First-principles data

With r2SCAN-L, we obtain for a sheet of NbHfS2Te2 (space group P2/m) (2 layers) an electronic DOS in a window of about ±0.2 eV centered on the Fermi energy of 0.576 states/eV per atom. Calculations on Mg substituting for In (site 2 of 2) in In2ScN3 (space group Cc) (1 in 12) with r²SCAN (remark: doubtful) yield a M_tot per cell of 0.250 Bohr magnetons and a maximum local spin moment of 0.076 Bohr magnetons. With HSE, we obtain for Ni3Pt4Co3Fe6 (space group Cmmm) an electronic DOS in a window of about ±0.4 eV centered on the Fermi energy of 0.254 states/eV per atom, a spin polarisation near the Fermi level of -35.68 % and a maximum local spin moment of 3.489 Bohr magnetons. With mBEEF, we obtain for Cu3Sn (space group P63/mmc) an electronic DOS in a window of about ±0.4 eV centered on the Fermi energy of 0.249 states/eV per atom.